Simulation summary

compound	system	observed	theory	remark	result
Pm-3m PdCu3(111) on P63/mmc BN(0001)	-	-	r²SCAN+rVV10	-	closest atomic contact across the interface 2.97 angstrom; interfacial dipole energy 1.04 eV
P-31c Ti3O(0001)/P6_3/mmc MoSe2(0001) interface	-	-	r²SCAN+rVV10	-	closest atomic contact across the interface 2.52 angstrom; interfacial dipole energy 0.201 eV
P6_3/mmc TaS2(0001)/F-43m CdSe(110) Schottky contact	-	-	r²SCAN+rVV10 with HSE06 band edges	this method failed a lab check: a barrier's change between two metals on one substrate	Schottky barrier height for electrons 1.06 eV; Schottky barrier height for holes 0.326 eV
Ti3Zr deposited on amorphous SiO2	-	-	r²SCAN with HSE06 band edges	a learned potential made the glass; doubtful	Schottky barrier height for holes 5.48 eV
I4/mmm La2O2Te(103) on a Pm-3m BaSnO3(110) substrate	-	-	r²SCAN+rVV10 with HSE06 band edges	-	valence band step from BaSnO3 to La2O2Te 2.69 eV; conduction band step from BaSnO3 to La2O2Te 2.72 eV
tetragonal BaO2	-	bulk modulus 105 GPa	r²SCAN	-	compression modulus 77 GPa
ZrSe2/phosphorene vdW heterojunction	-	-	r²SCAN+rVV10 with HSE06 band edges	this method failed a lab check: barrier for holes	valence band step from ZrSe2 to phosphorene 0.525 eV
I4/mmm In(001) on Pm-3n Mo3Ge(100)	-	-	r²SCAN+rVV10	-	ideal work of separation 2.56 J/m²; closest atomic contact across the interface 2.71 angstrom; contact potential difference Φ(In) − Φ(Mo3Ge) -0.133 eV
P6_3/mmc C(0001)/P4_2/mbc SeO2(100) Schottky contact	-	-	r²SCAN+rVV10 with HSE06 band edges	this method failed a lab check: a barrier's change between two metals on one substrate	Schottky barrier height for electrons 0.440 eV; Schottky barrier height for holes 4.58 eV
Ir3Cd on amorphous HfO2	-	-	r²SCAN	a learned potential made the glass	separated-electrode WF 4.17 eV; work of adhesion Wad for rigid separation 1.39 J/m²
I4/mmm In(101)/R-3m Bi2Te2S(0001) interface	-	-	r²SCAN+rVV10	-	closest atomic contact across the interface 3.28 angstrom; interfacial dipole energy -0.247 eV
SiGe (Ge fraction 0.5)/SiSn (Sn fraction 0.09375) heterojunction, pseudomorphic on Si0.5Ge0.5(001)	-	-	HSE06 + spin-orbit coupling	-	conduction band step from Si0.5Ge0.5 to Si0.90625Sn0.09375 -0.250 eV; valence band step from Si0.90625Sn0.09375 to Si0.5Ge0.5 0.121 eV; calculated energy gap of Si0.5Ge0.5 0.968 eV; calculated energy gap of Si0.90625Sn0.09375 0.839 eV
P6_3/mmc Pt2Si3(0001)/P6_3/mmc Ru(0001) interface	-	-	r²SCAN+rVV10	-	ideal work of separation 3.96 J/m²; closest atomic contact across the interface 2.30 angstrom; contact potential difference Φ(Pt2Si3) − Φ(Ru) -0.391 eV
P-3m1 La2O3(01-11) on a R-3m NaErS2(10-11) substrate, coincidence cell 3	-	-	r²SCAN+rVV10 with HSE06 band edges	4f levels left out	valence band step from NaErS2 to La2O3 -1.91 eV; conduction band step from NaErS2 to La2O3 0.229 eV
Ni(111)/SnO2-terminated BaSnO3(001) (cubic perovskite type)	-	-	r²SCAN+rVV10	this method failed a lab check: a work of adhesion's change between two substrates	ideal work of separation 1.92 J/m²; work of adhesion (limited to the metal's work of cohesion) 1.92 J/m²; angle of contact 103 °
CGeTi2 MAX phase	(10-10)-oriented surface	-	r²SCAN	-	work function Φ 4.05 eV